Calculated properties

compound; space group; system; method; atomic volume [Å³ per atom]
Sn2GeTeSe3; P1; P1 order with 42% unlike pairs; DFT (r2SCAN); 27.8
ZnS2C2Se6F6; R-3; at 8 GPa; r2SCAN+D3(BJ); 15.5